According to HSE06, an isolated sheet of monoclinic ordered MoSe0.5Te1.5 in #10 (2L) has a calculated smallest direct gap of 1.469 eV and a hole mass (harmonic mean over directions) of 0.583 m_e.
At the PBEsol level, a (100)-oriented orthorhombic TaAlB surface in #63 (6.6 Å slab) shows a work function of 4.55 eV.